DFT results

Li3Au (space group P63/mmc, #194) / r2SCAN / E_form -0.37 eV/atom
La4Ac (space group R-3m, #166) / PBEsol with the coupling to phonons / Sommerfeld coefficient 82.10 mJ/(mol K²)
Sr2TiTaO6 (space group I4/m, #87) / PBEsol, fully quasi-harmonic / average linear CTE at room temperature from full quasi-harmonic PBEsol calculations 10.7 ppm/°C
LaIn2I5 (space group Amm2, #38) / HSE06+D3 / calculated direct band gap 1.21 eV / volumetric mass density 5.59 g/cm3